Computed values

r2SCAN meta-GGA gives TaPtSi (F-43m) (remark: doubtful: it includes the strain energy of another functional's geometry) a formation energy per atom of -0.36 eV per atom.